Computed values

| formula | space group | method | mean ε2 over 800–2500 nm (interband only, no Drude term) |
|---|---|---|---|
| RhPt6Zn | P4/mmm, no. 123 | DFT (r2SCAN) | 62 |
| LiHfPd6 | P4/mmm, no. 123 | DFT (r2SCAN) | 27 |
| Y2Au3Si2 | C2/m, no. 12 | DFT (r2SCAN) | 22 |
| Ni2Pt | Cmcm | DFT (r2SCAN) | 47 |
| LaPdSn2 | P2_1/m, no. 11 | DFT (r2SCAN) | 22 |
| Ti3Zn4Al2 | C2/m, no. 12 | DFT (r2SCAN) | 30 |
| Nb2VC2 | C2/m, no. 12 | DFT (r2SCAN) | 36 |
| Sr2AgAu6Zn | C2/m, no. 12 | DFT (r2SCAN) | 29 |
| ZrSnSe2 | R-3m, no. 166 | r²SCAN+rVV10 | 13 |
| La2YRh4As3 | P-4m2, no. 115 | DFT (r2SCAN) | 23 |
| MnFeCo2 | P4/mmm | DFT (r2SCAN) | 29 |
| YbRhB4 | Pbam, no. 55 | DFT (r2SCAN) | 29 |